First-principles data

Be on Ga's site next to Fe on Ga's site in wurtzite GaN (P63mc) (charge -1, spin 5/2, about C1 symmetry, nucleus: Ga with 4 N at 1.94 to 1.96 Å, 3.21 Å from the atom with the most spin, mean of 2 alike) was studied in r2SCAN on HSE06 geometries, where its ⁶⁹Ga quadrupole coupling constant equals 2.55 MHz and its net spin within the atom's Voronoi cell equals 0.009 electrons.